First-principles data

r2SCAN+rVV10 run on a-Ta2O5 with OH coverage of 4.7 nm⁻², surface O atom (bonded to Ta, and to Al of the adsorbate; 1.2 Å below the adsorbate-free surface's top heavy atom) beside the adsorbed product of the step O-H* + AlEt3 → O-AlEt2* + C2H6, adsorption density 0.79 nm⁻² (remark: one small patch, and a learned potential made the glass; the surface is metastable, as it has a lower form; the product may have lower forms) finished: d_O-Ta = 1.84 Å, d(O–Al_ads) = 1.80 Å